First-principles data

- unsupported ultrathin film of rutile-phase SnO2 (P42/mnm) consisting of 5 cation planes parallel to (100), bare: r2SCAN+rVV10 (remark: not checked against measurements) CN_eff (cation layer 1 from the surface, two-face average) 4.9, CN_eff (cation layer 2 from the surface, two-face average) 6.0, CN_eff (cation layer 3 from the surface, two-face average) 6.0
- bare Mo(110), reaction Mo(PhEt)2 → C16H19Mo* + H* (by C-H scission; Mo(PhEt)2 = bis(ethylbenzene)molybdenum) at a full inhibitor layer of butanal (bound by butanal → C4H7O* + ½ H2; 5.9 per nm²), less one molecule per cell,, 1.54 nm² cell: r2SCAN+rVV10 Bader charge of the reacting C atom at the transition state -0.22 e, Bader charge of the reacting H atom at the transition state -0.28 e
- amorphous Ga-Zn oxide (Ga:Zn = 2:1), Zn atom (bonded to 4 O; 3.54 Å from the defect) at interstitial H (charge -1; as H on metal; nearest metals Zn at 1.7 Å, Zn at 1.8 Å, Zn at 1.9 Å, Ga at 3.1 Å and Ga at 3.5 Å): r²SCAN (remark: such values missed their lab check; a learned potential made the glass; usually not the lowest form at this charge; includes a lasting rearrangement of the glass) zinc-67 quadrupolar coupling C_Q 9.0 MHz, quadrupolar asymmetry 0.72
- the first transition state in the aqueous cleavage of the B-O bond of B(OH)2-OB(OH)2 (a cluster model of B2O3) by F⁻, 3 further explicit waters, etchant at 1 mol/L, associative path; at this point: B-F forms: B3LYP-D4/C-PCM B-O bond distance (bond to the leaving group) 1.413 Å, imaginary frequency magnitude 243 cm^-1, B···F distance for the bond being formed 1.937 Å, forming bond–leaving group bond angle 99 degrees
- fluorinated m-HfO2(-111) with 18.3 F/nm², ligand transfer F* + B(CH3)3 → CH3* + BF(CH3)2, which hands CH3 to a top Hf atom (originally bonded to 5 F and 3 O), 1.31 nm² cell: RPBE//r2SCAN+rVV10 (remark: r2SCAN+rVV10 missed its lab check on barriers; the starting site has a lower form; the surface is metastable, as it has a lower form) intrinsic barrier from the adsorbed state 1.69 eV, relative energy of the transition state, with the separated reactants as zero 1.98 eV, barrier for the reverse step, starting from the adsorbed products 0.34 eV, highest overall barrier between any state and a later state, with the desorption step counted 1.98 eV
- alpha-aluminium oxide, Rh_Al, net spin 1 μB at charge -3 and 0 μB at charge -4: HISS (remark: one charge is never the lowest (negative U); an unsure charge correction; this method missed its lab check) trap level Et − Ev (-3/-4) 8.35 eV, trap depth Ec − Et (-3/-4) 1.09 eV
- amorphous SiOCN with 11 at.% H (Si40O40N18C10H14 model), reaction Si-O + HF → Si-F + H-O of one molecule with one Si-O bond, at one 1.65 Å bond picked for a low transition state, with the attacked Si bonded to 1 O, 2 N and 1 C, and the leaving O to 2 Si at an angle of 121° to the bond, in the product: r2SCAN+rVV10 (remark: the glass is a bond-switching model) internuclear distance r between the attacked silicon and the leaving oxygen 3.69 Å, separation between the Si under attack and the incoming molecule's F 1.61 Å, interatomic distance between the reacting molecule's F and the migrating H 1.83 Å, distance between the leaving O and the transferred H 0.96 Å
- Sc-doped m-HfO2 (P21/c), 6.25 cat% Sc, with 1.56% compensating O vacancies, clamped to the polar phase's (111) plane at -3% biaxial strain, in its own lowest orientation, one quasi-random Hf30Sc2O63 cell: r2SCAN+rVV10 (remark: the monoclinic phase is strongly distorted) volume/cation 33.73 Å^3, σ∥ (mean in-plane stress, tensile positive) -5.5 GPa
- β-Ga2O3 (space group C2/m), N migration by the vacancy mechanism, path: the lowest for long-range travel along one line, on O's site, paired with a vacancy of O, charge +1: GGA-PBEsol (remark: a rival form or path lies close; not checked against measurements) migration volume (positive if pressure raises the barrier) -0.4 Å^3, biaxial strain sensitivity of the activation energy for migration, (001) plane, tension positive 18 meV/%, strain sensitivity of the diffusion (migration) barrier, ∂Em/∂ε, uniaxial stress along [100], tension positive -37 meV/%
- additional ruthenium atom in the amorphous Ta2O5 matrix, charge +1, Fermi level at mid-gap, mean over cells' lowest sites: HSE06 on r2SCAN geometries (remark: not checked against measurements; a learned potential made the glass) solution energy referenced to the isolated Ru atom -3.94 eV
- amorphous InGaZnO4, O atom (bonded to 3 In and 1 Ga; 3.65 Å from the defect) at an O vacancy holding one H (charge +1; as H on metal; the missing O was bonded to 2 In and 2 Zn; nearest metals In at 2.0 Å, Zn at 2.2 Å, Zn at 2.2 Å, In at 2.6 Å and Zn at 3.2 Å): HSE06 on r2SCAN geometries (remark: such values missed their lab check; a learned potential made the glass) ¹⁷O quadrupole coupling C_Q (eQV_zz/h) -4.46 MHz
- clean (0001) facet of Ru, reaction PhCOOH → C7H5O2* + H* (by C-H scission; PhCOOH = benzoic acid), 1.01 nm² cell: r2SCAN+rVV10 (remark: not checked against measurements) adsorbed-product state energy with respect to the isolated reactants -3.17 eV
- ZrN (space group Fm-3m), free-standing 1.72 nm thick (111) film, 13 atomic layers, both faces Zr-terminated: r²SCAN (remark: magnetic here, unlike the bulk, perhaps spuriously; functionals differ widely on its moments) DOS at EF 0.412 states/(eV atom)
- a shorted capacitor of polar (Pca21) ZrO2 (001) between W(110) electrodes, 6 cation planes thick, bcc W strained to fit the film, abrupt single-domain model, polarization counted from cubic fluorite, planes counted from the interface that the polarization points away from: r2SCAN+rVV10 (remark: not checked against measurements) average Bader charge of the cations in cation plane 1 2.46 e, average Bader charge of the cations in cation plane 2 2.68 e, average Bader charge of the cations in cation plane 3 2.68 e, average Bader charge of the cations in cation plane 4 2.68 e, average Bader charge of the cations in cation plane 5 2.67 e, average Bader charge of the cations in cation plane 6 2.28 e
- bare W(110), reaction Mo(CO)6 → Mo(CO)5* + CO* at a full inhibitor layer of butylphosphonic acid (bound by BuPO3H2 → PC4H10O3* + ½ H2; 5.4 per nm²), less one molecule per cell,, 1.48 nm² cell, gas at 10 Pa: transition-state theory on r2SCAN+rVV10 (remark: not checked against measurements; a higher saddle may lie on the way; from a constrained structure, not a true saddle; other bonds change too; the inhibitors move aside, over an unknown barrier; the reference layer relaxed to a lower form; with estimated vibrations) base-10 logarithm of the per-site net rate in s⁻¹ at 150 °C, assuming no competing reactions -23.6, base-10 logarithm of the per-site net rate in s⁻¹ at 250 °C, assuming no competing reactions -19.6, base-10 logarithm of the per-site net rate in s⁻¹ at 350 °C, assuming no competing reactions -16.8
- tantalum mononitride (space group P-6m2), WC-type structure, in compression along [0001], other stresses relaxed: GGA-PBEsol true stress in compression at 0.8% strain 6.50 GPa, true stress in compression at 2% strain 16.8 GPa, true stress in compression at 4% strain 35.3 GPa, true stress in compression at 6% strain 55.9 GPa, true stress in compression at 8% strain 78.6 GPa, true stress in compression at 10% strain 103.7 GPa
- the gas-phase dissociation ZrH3Cl → ZrH2Cl + H: CCSD(T)//ωB97X-D3(BJ) (remark: not checked against measurements; a structure keeps a stray imaginary mode) bond cleavage energy at 0 K 3.05 eV
- fragmentation SiI3CH3(a) → CH3(a) + SiI3(a) on (210)-oriented TiSi with silicon termination (axis convention b < c < a): harmonic transition-state theory on r2SCAN+rVV10//rev-vdW-DF2 (remark: the same calculation in rev-vdW-DF2 missed its lab check on barriers; an adsorbate has partly split; only an estimate, as no saddle converged; further bonds break past the saddle) decadic logarithm of the forward rate coefficient in s⁻¹ at 200 °C -2.1, decadic logarithm of the forward rate coefficient in s⁻¹ at 300 °C 0.6, decadic logarithm of the forward rate coefficient in s⁻¹ at 400 °C 2.5, common logarithm of the rate constant of the back reaction in s⁻¹ per site, at 300 °C and unit coverages 2.6
- Si(111), with one H on each top Si atom, then modified (H replaced by Br: 5.2 per nm²), recoil ejection of SiBr from the surface, kick along the outward normal to the group SiBr as a whole, which has 3 Si-Si bonds to the surface and whose Si lies 2.23 Å below the highest atom, 1.15 nm² cell at 0 K: RPBE on r2SCAN geometries (remark: the same calculation in r2SCAN missed its lab check on differences between elements' cohesive energies) unrelaxed removal energy of neutral SiBr (all atoms fixed) 5.06 eV
- gas-phase dissociative electron attachment e⁻ + MePO3H2 → CH2P(O)(OH)2 + H⁻, parent molecule: methylphosphonic acid: r2SCAN-D4//ωB97X-D3(BJ) (remark: not checked against measurements) thermochemical threshold at 0 K 3.52 eV
- Al2La (space group Fd-3m), La vacancy: r2SCAN + transition-state theory with r2SCAN vibrations (remark: this method missed its lab check on diffusion in compounds) base-10 logarithm of the defect diffusivity in cm²/s at 300 °C -8.5
- InAs (space group F-43m), extrinsic stacking fault on (111): PBEsol on r2SCAN geometries potential energy offset for electrons across the fault, cation-face side minus anion-face side 0.018 eV
- reactant complex of the gas-phase reaction Hf(CH3)2Cp2 + Si(OH)2(OSiH3)2 → Hf(OSi(OH)(OSiH3)2)(CH3)2Cp + CpH, singlet; second reactant: a molecular model of a geminal silanol; surface modeled: silica: ωB97M-V//ωB97X-D3(BJ) (remark: not checked against measurements) ΔH_298 with respect to the isolated reactants -28.7 kJ mol⁻¹
- polar orthorhombic (Pca21) HfO2 with La on 6.25% of the cation sites and compensating vacancies on 1.56% of the O sites, (001) film at -2% biaxial strain, one quasi-random Hf30La2O63 cell, single domain, axis 1 the long one and 3 along the polarization as counted from fluorite: DFT-LDA (remark: not checked against measurements) e33 -1.08 C/m², e31 -0.76 C/m², e32 -1.49 C/m², e15 0.01 C/m², e24 0.80 C/m²
- Pd_4/h-BN monolayer, lowest form found, unreacted with the surface: rev-vdW-DF2 (remark: the same calculation in r2SCAN+rVV10 missed its lab check) binding energy per atom relative to isolated adatoms (positive = bound) 0.95 eV, reaction energy for cluster(N) → cluster(N−1) + isolated adatom, all adsorbed 2.08 eV, energy per atom relative to the bulk metal 1.95 eV, Eb = (E_slab + n E_atom − E_cluster/slab)/n 2.07 eV, binding energy relative to separate adsorbed clusters of 2 and 2 atoms (positive if bound) 2.82 eV
- 4H-SiC (space group P63mc), Nb on Si's site, 4H polytype, charge +1, on the Si site with 4 C at 1.88 to 1.89 Å, atom: C with 4 Si at 1.90 to 1.93 Å, 3.0 Å from the defect: HSE06 ΔSCF on r2SCAN geometries (remark: such values missed their lab check) carbon 1s core-electron binding energy minus its value at the same site in the defect-free lattice 0.60 eV, C 1s binding energy minus its site-averaged value in the defect-free lattice 0.63 eV
- single Ir adatom on a free-standing h-BN monolayer containing a divacancy, at the transition state for passing through: r2SCAN+rVV10 distance from the sheet's mid-plane 0.21 Å, electrons lost by Ir according to Bader charge analysis 0.31 e, m_Hirshfeld(Ir) 0.70 Bohr magnetons, M_tot 1 Bohr magnetons, minimum Ir–N distance 1.91 Å, minimum Ir–B distance 1.94 Å
- C3La2Ni5 (space group P4/mbm), r2SCAN structure: LAK + Boltzmann transport with a constant mean free path (remark: the same calculation in r2SCAN missed its lab check) Hall carrier concentration nH at 295 K (from the magnitude of the mean RH) 0.161 ×10²² cm⁻³, Hall mobility at 295 K normalized to a 1 nm mean free path 4.52 cm²/(V s)
- bare TiN(100) slab, reaction [C2H6N]* + Ru(EtCp)2 → EtCp* + [C2H6N]Ru(EtCp) (Ru(EtCp)2 = bis(ethylcyclopentadienyl)ruthenium) at a full inhibitor layer of bis(dimethylamino)dimethylsilane (bound by SiMe2(NMe2)2 → SiC4H12N* + C2H6N*; 1.1 per nm²), 1.78 nm² cell, gas at 10 Pa: transition-state theory on r2SCAN+rVV10 (remark: not checked against measurements; from a constrained structure, not a true saddle; with estimated vibrations) log10 of the frequency factor for reaction of the adsorbed molecule in s⁻¹ at 250 °C 13.5, common logarithm of the forward reaction rate coefficient (per second, from the adsorbed state) at 250 °C -24.4
- gaseous Ga(iPr)2⁺, singlet, cation of: diisopropylgallium: ωB97X-D3(BJ) E_ZPE 5.107 eV
- cubic BAs (space group F-43m), Al on B's site, neutral: HSE06 (partly with r2SCAN force constants) + T-matrix (remark: not checked against measurements) ν_res for phonon scattering 4.1 THz
- the gas-phase ligand exchange Ta(CH3)3Cl2 + AlH3 → TaH(CH3)2Cl2 + AlH2(CH3): PW6B95-D3(BJ)//ωB97X-D3(BJ) (remark: not checked against measurements; one step's saddle wasn't found in DFT) relative enthalpy ΔH of the singlet TS in step 2 of 2 at 298 K (separated reactants as zero) -52.3 kJ mol⁻¹